Calculated properties

crystal	symmetry	case	theory	remark	result
O_i in a-Ga-Zn-O (Ga:Zn = 5:1)	-	charge -2, as an oxide ion, with O bonded to Ga at 1.78 Å, Zn at 2.00 Å, Zn at 2.04 Å	r2SCAN	a learned potential made the glass	highest defect-mode frequency in the harmonic, fixed-host approximation 723 cm^-1; Bader partial charge on that oxygen -1.31 e
gas-phase dissociative ionization e⁻ + InCl3(PMe3) → InCl2(PMe3) + Cl⁺ + 2 e⁻	-	-	PBE0-D3(BJ)//ωB97X-D3(BJ)	not checked against measurements	thermodynamic energy threshold E<sub>thr</sub> at 0 K 16.96 eV
theta-alumina	-	vacancy on the aluminum sublattice (VAl), charge +1, spin 1, on the Al site with 4 O at a mean 1.77 Å, about C1 symmetry, nucleus: Al with 5 O at 1.79 to 1.95 Å, part of the defect, 3.49 Å from the atom with the most spin	HSE06	the state is in doubt; the isotropic part lacks core polarization	²⁷Al principal hyperfine constant A<sub>ii</sub> (smallest in magnitude) -0.23 MHz; intermediate-magnitude principal value of the ²⁷Al hyperfine tensor -1.79 MHz; largest-magnitude principal value of the ²⁷Al hyperfine tensor -1.91 MHz
amorphous oxide of In and Zn in the atomic ratio 1:1	-	O atom (bonded to 3 In and 1 Zn; 3.22 Å from the defect) at an O vacancy (charge +2; the missing O was bonded to 3 In and 1 Zn; nearest metals Zn at 2.1 Å, In at 2.4 Å, In at 2.6 Å, In at 2.7 Å and Zn at 2.8 Å)	r2SCAN	not checked against measurements; a learned potential made the glass; without the cell's charged background, about 0.2 eV higher per unit of positive charge; with the core hole its sign may differ	ΔE<sub>B</sub>(O 1s, initial state) with respect to the pristine-film O average 0.04 eV; initial-state ΔBE(O 1s) vs. the same atom without the defect 0.15 eV
tungsten disilicide	I4/mmm	silver diffusion by exchange with a vacancy, substitutional on the W site, paired with V_W	PBEsol on r²SCAN geometries	not checked against measurements; may not be converged with the cell's size	vacancy–solute binding energy, positive for attraction 0.38 eV
bare (-111) surface of monoclinic HfO<sub>2</sub>	-	O atom (bonded to C, and to Hf of the surface) of intact adsorbed hexafluoroacetylacetone (enol), surface coverage 0.76 nm⁻²	PBEsol ΔSCF on r²SCAN+rVV10 geometries	its lab check passed, but had no case like this; at best metastable, as a reacted form is lower	E<sub>B</sub>(O 1s) (adsorbate-free surface E<sub>vac</sub> = 0, calibrated to one experimental line) 536.90 eV; O 1s binding energy shift relative to the substrate peak 1.25 eV
bare W(110) slab	-	reaction BuCCH → C6H9* + H* (by C-H scission; BuCCH = 1-hexyne), 1.13 nm² supercell	rev-vdW-DF2//r²SCAN+rVV10	r2SCAN+rVV10 missed its lab check on barriers	activation energy from the adsorbed state 1.13 eV; saddle-point energy relative to the isolated reactants -3.48 eV
the reaction Mo((CH3)3CNH)((CH3)3CN)(NH2)* → Mo((CH3)3CNH)((CH3)3CN)(NH)* + H* on Mo/N-terminated β-Mo2N(001)	-	-	RPBE//rev-vdW-DF2	the program warned about an electronic state	activation energy (E<sub>a</sub>) relative to the adsorbed reactant state 1.05 eV
aqueous cleavage of the Si-As bond of Si(OH)3-AsH2 (a cluster model of arsenic-doped silicon) by HF2⁻	-	3 added explicit waters, c(etchant) = 1 mol/L, along the associative path	LC-ωPBE-D3(BJ)/SMD//B3LYP-D4	this method missed its lab check	ΔG<sub>RC</sub> relative to isolated reactants (T = 25 °C) 14.1 kJ mol⁻¹; Gibbs free energy of the first transition state (Si-F bond formation) relative to the separated reactants at 25 °C 62.6 kJ mol⁻¹; ΔG(INT1, adduct) at 25 °C relative to separated reactants 38.0 kJ mol⁻¹; G(INT2) − G(separated reactants) at 25 °C (bond broken, new group on the center) 25.1 kJ mol⁻¹; ΔG of the product complex vs. separated reactants (25 °C) -73.2 kJ mol⁻¹
[FeCl(OH)(H<sub>2</sub>O)<sub>4</sub>](aq)	-	OC-6 geometry, quintet	ωB97M-V/SMD//B3LYP-D4 with no outer waters	-	Wiberg index for the iron–chlorine bond 0.26; WBI(Fe–OH) 0.35; lowest Wiberg index between iron and an aqua ligand 0.11; largest Fe–water Wiberg bond order 0.12
gaseous PtF4	-	-	ωB97M(2)//PBE0-D3(BJ)	spin-orbit coupling is treated only roughly	relative energy of the broken-symmetry singlet (triplet = 0) 22.5 kJ mol⁻¹
I atom loss from gaseous WO<sub>2</sub>I<sub>2</sub> to form WO<sub>2</sub>I	-	-	PBE0-D3(BJ)//ωB97X-D3(BJ)	not checked against measurements	ΔE<sub>diss</sub>(0 K) 3.29 eV
iridium	Fm-3m	sheared along [11-2] on the (111) plane with hydrostatic pressure held at 4 GPa, remaining stresses relaxed, stress and strain referenced to the hydrostatically compressed crystal	r2SCAN	-	ρv² of the slowest elastic wave under 7% shear strain 153.1 GPa; ρv² of the slowest elastic wave under 10.5% shear strain 100.8 GPa
bare Ru(0001) slab	-	reaction HfCp(OMe)3 → C8H13HfO3* + H* (by C-H scission; HfCp(OMe)3 = (cyclopentadienyl)trimethoxohafnium) at a full inhibitor layer of bis(dimethylamino)dimethylsilane (bound by SiMe2(NMe2)2 → SiC6H17N2* + ½ H2; 1.9 per nm²), less one molecule per cell,, cell footprint 1.57 nm², gas pressure set to 10 Pa	transition-state theory on r²SCAN+rVV10	not checked against measurements; with estimated vibrations	E<sub>a</sub>(from adsorbed state, 250 °C) in the Arrhenius rate law 0.55 eV; log10 of the frequency factor for reaction of the adsorbed molecule in s⁻¹ at 250 °C 13.1; log k (base 10, k in s⁻¹) for the surface reaction from the adsorbed state at 250 °C 7.8; decadic logarithm of the reverse reaction rate constant, k in s⁻¹, at 250 °C 6.6; log10 γ (γ = reaction probability per collision) at 250 °C 0.0
near-interfacial V_O defect with one H atom added, a-SiO<sub>2</sub> on a-InGaZnO<sub>4</sub>	-	5.6 Å from interface 1 on the amorphous SiO<sub>2</sub> side	HISS	one site in one model; the passivant doesn't stay bonded at the defect; an unsure charge correction; its depth differs with its charge; the same calculation in HSE06 missed its lab check	E<sub>t</sub> − E<sub>v</sub> (+3/+1), a-InGaZnO<sub>4</sub> 2.79 eV
O-site vacancy in amorphous quaternary In–Ga–Zn–O, In:Ga:Zn = 4:1:1	-	174-atom supercell, sample 7	HSE06 + transition-state theory with r²SCAN prefactors	a learned potential made the glass; not checked against measurements	log10 of the defect diffusivity in cm²/s, charge +2, 100 °C -21.1; log10 of the defect diffusivity in cm²/s, charge +2, 200 °C -17.1; log10 of the defect diffusivity in cm²/s, charge +2, 300 °C -14.5; log10 of the defect diffusivity in cm²/s, charge +2, 400 °C -12.7